Formula & Symmetry & Theory & Remark & Result & measured \\
\hline
B1 BrK & - & DFT-LDA & - & maximum phonon frequency at Γ with the non-analytical term correction 172 cm-1; ω$_{LO}$(Γ) 172 cm-1 & zone-centre LO phonon 165 cm⁻¹ (infrared reflectivity oscillator fit) \\
AlCTa$_{2}$ MAX phase & P6$_{3}$/mmc, No. 194 & revTPSS & the same as without the splitting, since it is a metal in revTPSS & maximum phonon frequency at Γ with the non-analytical term correction 685 cm-1 & - \\
spinel ZnCr2S4 & Fd-3m & PBE+D3 & D3 may have made this false & maximum phonon frequency at Γ with the non-analytical term correction 380 cm-1 & - \\
rock-salt EuS & - & r²SCAN+D4 & the same as without the splitting, since it is a metal in r²SCAN+D4 & maximum phonon frequency at Γ with the non-analytical term correction 201 cm-1 & zone-centre LO phonon 33 meV (approximate value) \\